Simulation summary

| compound | space group | theory | computed minimum direct band gap [eV] |
|---|---|---|---|
| PtKO6I | P312, No. 149 | PBEsol | 2.132 |